DFT results

r2SCAN+rVV10 predicts that VTcTe(110) [F-43m, No. 216] has a γ_surf of 1.73 J/m2.
r2SCAN+U predicts that MnTiO3(10-14) [R3c, No. 161] has a γ_surf of 1.28 J/m2.
r²SCAN predicts that Pr2BC2(10-3) [C2/m, No. 12] has a γ_surf of 1.35 J/m2.
r2SCAN+rVV10 predicts that SrCaAg2As2(10-12) [P-3m1, No. 164] has a γ_surf of 0.93 J/m2.
r²SCAN predicts that TiBeSi(20-23) [P63/mmc, No. 194] has a γ_surf of 2.14 J/m2.
r²SCAN predicts that MgGa2GeN4(230) [Pmn21, No. 31] has a γ_surf of 1.84 J/m2.
r²SCAN predicts that LiGaSi2As4(001) [I-42m, No. 121] has a γ_surf of 0.69 J/m2.
r²SCAN predicts that Ca2GaAlO5(010) [Ima2, No. 46] has a γ_surf of 1.46 J/m2.